Q: What does GGA-PBE give for Ge$_9$C (Imm2)?
A: The formation energy from the elements is 0.2 eV per atom.

Task: estimate the SevenNet-0+D3(BJ) (machine-learned potential) result for barium lead hafnium oxide (Ba$_2$PbHfO$_6$) (P4/mmm).
Answer: bulk elastic modulus 131 GPa

Q: What does PET-OMat-S (machine-learned potential) give for Ge$_{11}$Si (Cm)?
A: The bulk elastic modulus is 58 GPa.

Task: estimate the r²SCAN result for lithium cobalt manganese oxide (Li$_5$CoMn$_2$O$_8$) (C2).
Answer: magnetic moment 0.4 μ_B/atom

Q: What does r²SCAN give for CoNiSi4 (P4/mmm) (-2.25% uniaxial strain along [100])?
A: The N(E) within ~0.2 eV of E$_F$ is 0.182 states/eV per atom.

Task: estimate the PET-MAD-S 1.6 (machine-learned potential) result for tetragonal WO$_3$ (P4/nmm) ((001)-plane biaxial strain: -1.6%).
Answer: energy difference ΔE with respect to the unstrained lattice 8.561 meV/atom and direction-averaged in-plane stress σ$_{ip}$ (positive for tension) -6.142 GPa

Task: estimate the GGA-PBE result for RbLiTa2O6 (Pmm2) (+2% uniaxial strain along [100], other dimensions held) (remark: doubtful).
Answer: m$_h$* (harmonic average over directions) 1.969 m_0

Q: What does GGA-PBEsol give for Nb$_2$MnCo$_3$ intermetallic (P6$_3$/mmc)?
A: The average volume per atom is 12 Å³/atom.